Computed values

Crystal; Space group; Case; Method; Remark; Result; measured
NaHg2InTe4; I-4, no. 82; -; r2SCAN meta-GGA; -; "density 5.92 g/cm³; energy above competing phases 30 meV/atom; cohesive energy 2.13 eV/atom"; -
Ti2MoCu; P4/mmm, no. 123; -; r2SCAN meta-GGA; -; formation energy -0.13 eV/atom; -
Sn4O7F; Imm2, no. 44; pair: F O; a learned potential, in random cells that it relaxed and DFT didn't; -; ordering energy by a learned potential, in cells that it relaxed and DFT didn't -15 meV per atom; -
Cs5KTi2O7; Pc, no. 7; -; HSE06 hybrid DFT; -; calculated band gap 4.92 eV; -
Co3Ga3O8; R-3m, no. 166; -; r2SCAN meta-GGA; -; "largest atomic moment 2.42 μB; magnetisation 0.00 T; lead of parallel spins over the best other order -19 meV per magnetic atom"; -
Tl2MgSe2; R-3m, no. 166; -; rev-vdW-DF2; -; magnetic moment 0.00 μB/atom; -
Ca2Y3Zn2N5; I4/mmm; -; r2SCAN meta-GGA; -; volume 15.1 Å³/atom; -
Ba2YGaO5; P21/c; temperature: 300; Boltzmann equation in the hybrid HSE06; -; "mean lattice thermal conductivity at 300 K by the Boltzmann equation in HSE06 1.84 W/(m K); lattice thermal conductivity in its worst direction at 300 K by the Boltzmann equation in HSE06 1.61 W/(m K); ratio of the best direction's lattice thermal conductivity to the worst's at 300 K by the Boltzmann equation in HSE06 1.30; mean width of the phonons, as a share of their frequency, in HSE06 at 300 K 3.9 %; share of the lattice thermal conductivity that is tunnelling between modes at 300 K by the Boltzmann equation in HSE06 24.88 %"; -
Tl2Pb2Cu2GeSiO8; P21, no. 4; -; r2SCAN+U; -; "shear modulus 13 GPa; Young's modulus 31 GPa"; -
orthorhombic bismuth tungstate(131); Pca21, no. 29; -; r2SCAN meta-GGA; -; surface energy 0.61 J/m2; -
PdAu2Po3Te3; P31m, no. 157; -; r2SCAN meta-GGA; -; formation energy -0.13 eV/atom; -
Sr4PtSb2; I-42d; (112) surface; r2SCAN meta-GGA; -; surface energy 0.57 J/m2; -
La9Bi7O16Se8; Amm2, no. 38; -; HSE06 hybrid DFT; -; formation energy -2.25 eV/atom; -
LuAuSi; F-43m, no. 216; temperature: 300, bands: hse06, carriers: holes, doping: 19; r2SCAN's bands fitted to HSE06's (with spin-orbit coupling); -; band gap of the bands used, in HSE06 with spin-orbit coupling 0.27 eV; -
CaPt2Si2; I4/mmm, no. 139; -; r2SCAN meta-GGA; -; "density 8.99 g/cm³; cohesive energy 5.49 eV/atom; states at Fermi level 0.376 per eV per atom"; -
Pb3WO6; R3, no. 146; -; HSE06 hybrid DFT; without LO-TO splitting; highest zone-center phonon 827 cm-1; -
La3NiO; Pnma, no. 62; -; r2SCAN meta-GGA; -; magnetic moment 0.00 μB/atom; -
potassium tetratitanate; C2/m, no. 12; temperature: 300; HSE06 hybrid DFT; -; lattice thermal conductivity along c at 300 K by the Boltzmann equation in HSE06 2.04 W/(m K); -
Au2InSb; Pm; -; r2SCAN meta-GGA; -; bulk modulus 79 GPa; -
Ag6Cd3Sb4Se9S3; R3, no. 146; -; r2SCAN meta-GGA; -; volume 27.8 Å³/atom; -
NbW5B3; Ima2, no. 46; -; r2SCAN+rVV10; -; magnetic moment 0.00 μB/atom; -
AlS; C2/m; -; r2SCAN meta-GGA; -; "shear modulus 10 GPa; Young's modulus 26 GPa"; -
Cd2GaAsS2; P3m1, no. 156; -; ensemble Monte Carlo (on r2SCAN's valleys corrected by HSE06); -; "fall of the electrons' velocity between the field of its maximum and twice that field 29 %; maximum drift velocity of electrons 2.30 10⁷ cm/s; field at which electrons reach 90% of their maximum velocity 16 kV/cm; electron mobility along the field by Monte Carlo 1900 cm²/(V s); field at the electrons' peak velocity 23 kV/cm; mean energy of electrons at 100 kV/cm 1.103 eV"; -
CuFe4AlS8(01-12); R3m, no. 160; -; r2SCAN meta-GGA; -; surface energy 0.40 J/m2; -
aluminum nitride; Fm-3m, no. 225; temperature: 300, grain: 20; r2SCAN meta-GGA; -; lattice thermal conductivity along c at 300 K by the Boltzmann equation in r2SCAN 75.33 W/(m K); AlN (2H, P63mc): thermal conductivity 2.85 W/(cm K)
CoAl5Te3O18; Cmm2; (131) surface, no spin; r2SCAN meta-GGA; -; surface energy 1.58 J/m2; -
Sc3B3N; P-3m1, no. 164; -; DFT (PBEsol); -; magnetic moment 0.00 μB/atom; -
Pb7Mn2Si6O21; R3c, no. 161; -; r2SCAN meta-GGA; -; "shear modulus 32 GPa; Young's modulus 81 GPa"; -
BaIr2BeB; I4mm; -; Meep, on r2SCAN; -; "wire-grid extinction ratio at 248 nm 26.0 dB; wire-grid transmittance at 248 nm 45 %"; -
Cu2ZnSnTe2Se2; C2; -; r2SCAN+rVV10; -; volume 25.4 Å³/atom; -
HoRuAsO; P4/nmm; -; r2SCAN meta-GGA; -; "product of λ and the phonons' mean square energy in r2SCAN 88 meV²; logarithmic mean energy of the phonons that couple in r2SCAN 14.7 meV"; -
HgCd2ZnSb4; Pc, no. 7; -; HSE06 hybrid DFT; -; formation energy -0.07 eV/atom; -